- zincblende GeSi, cadmium-for-silicon substitution (Cd<sub>Si</sub>), an ordered alloy, charge -1, spin 1/2, about Cs symmetry, nucleus: Ge with 3 Si at 2.37 to 2.38 Å and 1 Cd at 2.63 Å, with the most spin: HSE06 (remark: sensitive to the k-mesh; the isotropic part lacks core polarization) ⁷³Ge isotropic HF parameter a -35.6 MHz, b(⁷³Ge) (hyperfine tensor with A∥ = a + 2b) -17.2 MHz
- Ge-I, indium-vacancy complex (In<sub>Ge</sub>–Va<sub>Ge</sub>), at the measured lattice, charge 0, spin 1/2, about C2h symmetry, nucleus: Ge with 3 Ge at 2.45 to 2.49 Å and 1 In at 2.90 Å, 3.8 Å from the atom with the most spin, mean of 4 alike: PBEsol on HSE06 geometries (remark: probably depends on the cell's size; sensitive to the k-mesh; rough, as it's sensitive to the k-mesh; the isotropic part lacks core polarization) ⁷³Ge isotropic HF parameter a -0.75 MHz, b(⁷³Ge) (hyperfine tensor with A∥ = a + 2b) -0.38 MHz
- rutile GeO<sub>2</sub> [P4<sub>2</sub>/mnm], nitrogen-for-oxygen substitution complexed with a vacant oxygen site (N<sub>O</sub>–Va<sub>O</sub>), charge 0, spin 1/2, about C2v symmetry, nucleus: Ge with 5 O at 1.83 to 1.87 Å, with the most spin: r2SCAN on HSE06 geometries (remark: this charge is never the stable one; the isotropic part lacks core polarization) ⁷³Ge isotropic HF parameter a -155 MHz, b(⁷³Ge) (hyperfine tensor with A∥ = a + 2b) -5.03 MHz